Simulation summary

- the reaction SiH2Cl2* → SiH2Cl* + Cl* on Co/Si-terminated CoSi(100) precovered with 4.3 PF3 per nm², 1.17 nm² cell: harmonic transition-state theory on r2SCAN+rVV10//rev-vdW-DF2 (remark: the same calculation in rev-vdW-DF2 missed its lab check on clean surfaces' barriers; the barrier may be too low, as DFT didn't follow the whole path; the slab's lower magnetic state isn't used) log10 of the forward rate constant in s⁻¹ at 200 °C 4.8, log10 of the forward rate constant in s⁻¹ at 300 °C 6.2, log10 of the forward rate constant in s⁻¹ at 400 °C 7.1, log10 of the reverse rate coefficient in s⁻¹ per surface site at 300 °C, for unit coverages of the reacting species 3.4, log10(reaction probability per collision from the gas) at 300 °C, site blocking by the layer ignored -1.4
- AlH(CH3)(a) → Al(CH3)(a) + H(a) on the Al-terminated (10-11) face of Ni2Al3: harmonic transition-state theory on RPBE//rev-vdW-DF2 log10 of the forward rate constant in s⁻¹ at 200 °C 10.4, log10 of the forward rate constant in s⁻¹ at 300 °C 10.9, log10 of the forward rate constant in s⁻¹ at 400 °C 11.2, log10 of the reverse rate coefficient in s⁻¹ per surface site at 300 °C, for unit coverages of the reacting species 9.7
- the reaction Al(C2H5)2(acac)* → Al(C2H5)2* + acac* on Al-terminated NiAl(100), acac: acetylacetonate: harmonic transition-state theory on r2SCAN+rVV10//rev-vdW-DF2 (remark: the same calculation in rev-vdW-DF2 missed its lab check on barriers; only an estimate, as no saddle converged) log10 of the forward rate constant in s⁻¹ at 200 °C 1.7, log10 of the forward rate constant in s⁻¹ at 300 °C 3.9, log10 of the forward rate constant in s⁻¹ at 400 °C 5.5, log10 of the reverse rate coefficient in s⁻¹ per surface site at 300 °C, for unit coverages of the reacting species 5.9, common logarithm of the reaction probability per molecule striking the surface from the gas at 300 °C 0.0
- reaction Mo((CH3)3CN)2Cl2* + B* → Mo((CH3)3CN)2Cl* + BCl* on Mo(110) precovered with 24.0 B per nm², slab cell with a surface area of 1.75 nm²: harmonic transition-state theory on RPBE//rev-vdW-DF2 (remark: an adsorbed state may be short-lived; the barrier may be far too high, as the path may not begin at the reactant's lowest pose; the search may have missed a lower arrangement of the layer; may be too fast, as any rise to the separated fragments isn't counted) log10 k_fwd (s⁻¹ per site, unit coverages) at 200 °C -0.1, log10 k_fwd (s⁻¹ per site, unit coverages) at 300 °C 2.7, log10 k_fwd (s⁻¹ per site, unit coverages) at 400 °C 4.7
- reaction Ru(Cp)* + H* → Ru* + CpH* on Al-terminated RuAl(100): harmonic transition-state theory on optB88-vdW//rev-vdW-DF2 (remark: the same calculation in rev-vdW-DF2 missed its lab check on barriers; the saddle is only one stage's, and another may be higher; DFT didn't follow the whole path; the saddle is mainly another motion than the bond's breaking) log10 k_fwd (s⁻¹ per site, unit coverages) at 200 °C -14.1, log10 k_fwd (s⁻¹ per site, unit coverages) at 300 °C -9.7, log10 k_fwd (s⁻¹ per site, unit coverages) at 400 °C -6.6, log10 of the reverse rate coefficient in s⁻¹ per surface site at 300 °C, for unit coverages of the reacting species 3.8
- the reaction SiH2Cl2* → SiHCl2* + H* on Si-terminated NbSi2(10-12) precovered with 5.2 I per nm², 1.53 nm² cell: harmonic transition-state theory on r2SCAN+rVV10//rev-vdW-DF2 (remark: the same calculation in rev-vdW-DF2 missed its lab check on clean surfaces' barriers; the surface itself rearranges; the layer rearranges into a higher form than its reference, and a lower one may exist; the barrier may be far too high, as the top wasn't joined to the reactant; no saddle, as the path falls straight to the products) log10 of the forward rate constant in s⁻¹ at 200 °C 7.3, log10 of the forward rate constant in s⁻¹ at 300 °C 8.0, log10 of the forward rate constant in s⁻¹ at 400 °C 8.5
- reaction Al(CH3CH(CH2)CH3)2* + CuCl* → Al(CH3CH(CH2)CH3)2Cl* + Cu* on Al/Cu-terminated η2-CuAl(001) (axes b < c < a): harmonic transition-state theory on optB88-vdW//rev-vdW-DF2 (remark: the same calculation in rev-vdW-DF2 missed its lab check on barriers) log10 k_fwd (s⁻¹ per site, unit coverages) at 200 °C 9.7, log10 k_fwd (s⁻¹ per site, unit coverages) at 300 °C 10.2, log10 k_fwd (s⁻¹ per site, unit coverages) at 400 °C 10.6, log10 of the reverse rate coefficient in s⁻¹ per surface site at 300 °C, for unit coverages of the reacting species 9.3
- elementary step Ta(CH3)3Cl2* → Ta(CH2)(CH3)2Cl2* + H* on the Al termination of Al3Ta(110) at 17.9 nm⁻² Ta precoverage, slab cell with a surface area of 1.4 nm²: harmonic transition-state theory on optB88-vdW//rev-vdW-DF2 (remark: the same calculation in rev-vdW-DF2 missed its lab check on clean surfaces' barriers; it may split as it lands; may be too fast, as any rise to the separated fragments isn't counted) log10 of the forward rate constant in s⁻¹ at 200 °C 11.5, log10 of the forward rate constant in s⁻¹ at 300 °C 11.8, log10 of the forward rate constant in s⁻¹ at 400 °C 12.1
- loss of one H atom from adsorbed CH2CCHC to the Ir(100) surface, leaving CHCCHC* and H*: harmonic transition-state theory on RPBE//rev-vdW-DF2 log10 of the forward rate constant in s⁻¹ at 200 °C 12.4, log10 of the forward rate constant in s⁻¹ at 300 °C 12.5, log10 of the forward rate constant in s⁻¹ at 400 °C 12.5, log10 of the reverse rate coefficient in s⁻¹ per surface site at 300 °C, for unit coverages of the reacting species 6.8
- SiH2Cl2(a) → SiHCl2(a) + H(a) on Si-terminated t-WSi2(112) predosed to a coverage of 12.9 O atoms/nm², slab cell with a surface area of 1.24 nm²: harmonic transition-state theory on rev-vdW-DF2 (remark: this method missed its lab check on clean surfaces' barriers; the surface itself rearranges; the barrier may be too high, as the path starts above the reactants' lowest state; the layer rearranges into a higher form than its reference, and a lower one may exist; may include a further rebuilding of the surface) log10 of the forward rate constant in s⁻¹ at 200 °C -8.8, log10 of the forward rate constant in s⁻¹ at 300 °C -5.2, log10 of the forward rate constant in s⁻¹ at 400 °C -2.7, log10 of the reverse rate coefficient in s⁻¹ per surface site at 300 °C, for unit coverages of the reacting species -7.3
- reaction Ti(N(CH3)2)2Cl2* + H* → Ti(N(CH3)2)2Cl* + HCl* on Al-terminated Al3Ti(110) precovered with 17.1 H per nm², slab cell with a surface area of 1.4 nm²: harmonic transition-state theory on r2SCAN+rVV10//rev-vdW-DF2 (remark: the same calculation in rev-vdW-DF2 missed its lab check on clean surfaces' barriers; the layer rearranges into a higher form than its reference, and a lower one may exist; the search may have missed a lower arrangement of the layer; only an estimate, as no saddle converged; may be too fast, as any rise to the separated fragments isn't counted) log10 k_fwd (s⁻¹ per site, unit coverages) at 200 °C -13.3, log10 k_fwd (s⁻¹ per site, unit coverages) at 300 °C -8.6, log10 k_fwd (s⁻¹ per site, unit coverages) at 400 °C -5.3
- the reaction cyclo[CCH2CHCHCH]* → cyclo[CCHCHCHCH]* + H* on Hf/N-terminated HfN(100): harmonic transition-state theory on optB88-vdW//rev-vdW-DF2 (remark: the same calculation in rev-vdW-DF2 missed its lab check on barriers) log10 of the forward rate constant in s⁻¹ at 200 °C 6.1, log10 of the forward rate constant in s⁻¹ at 300 °C 7.4, log10 of the forward rate constant in s⁻¹ at 400 °C 8.3, log10 of the reverse rate coefficient in s⁻¹ per surface site at 300 °C, for unit coverages of the reacting species -3.5
- surface reaction SiFN(CH3)2(a) → N(CH3)2(a) + SiF(a) on ZrSi2(021) terminated by Si (cell with c < a < b): harmonic transition-state theory on r2SCAN+rVV10//rev-vdW-DF2 (remark: the same calculation in rev-vdW-DF2 missed its lab check on barriers) log10 of the forward rate constant in s⁻¹ at 200 °C 5.8, log10 of the forward rate constant in s⁻¹ at 300 °C 7.0, log10 of the forward rate constant in s⁻¹ at 400 °C 7.8, log10 of the reverse rate coefficient in s⁻¹ per surface site at 300 °C, for unit coverages of the reacting species 1.3
- reaction H2* → 2 H* on Al-terminated θ-CuAl2(001) precovered with 4.8 N(CH3)2 per nm², slab cell with a surface area of 1.46 nm²: harmonic transition-state theory on RPBE//rev-vdW-DF2 (remark: the surface itself rearranges; the search may have missed a lower arrangement of the layer) log10 of the forward rate constant in s⁻¹ at 200 °C -2.0, log10 of the forward rate constant in s⁻¹ at 300 °C 0.0, log10 of the forward rate constant in s⁻¹ at 400 °C 1.5, log10 of the reverse rate coefficient in s⁻¹ per surface site at 300 °C, for unit coverages of the reacting species 5.7, log10(reaction probability per collision from the gas) at 300 °C, site blocking by the layer ignored -12.4
- reaction RhCp(CO)2* → Rh(CO)2* + (Cp)* on Rh(100): harmonic transition-state theory on RPBE//rev-vdW-DF2 (remark: an adsorbate's ring lies on the surface, and has nearly left its metal) log10 of the forward rate constant in s⁻¹ at 200 °C 12.6, log10 of the forward rate constant in s⁻¹ at 300 °C 12.7, log10 of the forward rate constant in s⁻¹ at 400 °C 12.8
- Ru(acac)2(CO)2* → Ru(acac)(CO)2* + acac* on Ru(0001)/NH (3.8 NH per nm²), 1.59 nm² cell, acac: acetylacetonate: harmonic transition-state theory on rev-vdW-DF2 (remark: this method missed its lab check on clean surfaces' barriers; DFT didn't follow the whole path; may be too fast, as any rise to the separated fragments isn't counted) log10 of the forward rate constant in s⁻¹ at 200 °C 6.3, log10 of the forward rate constant in s⁻¹ at 300 °C 7.6, log10 of the forward rate constant in s⁻¹ at 400 °C 8.5